Calculated properties

According to PBEsol, GeSi3C3Sn (P3m1) has a volume of 14 Å3/atom.